With MS1, we obtain for Pb_Zn (site 2 of 2) in monoclinic zinc diarsenide (1 of 8 replaced) (remark: doubtful: it includes the strain energy of another functional's geometry) a substitution energy of 1.54 eV.